Formula & Space group & Case & Functional & Remark & G$_{ball}$/W (ΔE$_{F}$ = -0.2 eV) [G₀/nm] & G$_{ball}$/W (ΔE$_{F}$ = -0.1 eV) [G₀/nm] & G$_{ball}$/W (ΔE$_{F}$ = +0.1 eV) [G₀/nm] & G$_{ball}$/W (ΔE$_{F}$ = +0.2 eV) [G₀/nm] \\
\hline
Ru2Al3 & I4/mmm & free-standing 0.71 nm thick (001) film, 5 atomic layers, both faces Al-terminated and cut 1.26 Å above the next Ru layer, 300 K, current along [110] & RPBE on rescaled r²SCAN geometries & not checked against measurements & 5.46 & 4.64 & 3.94 & 3.68 \\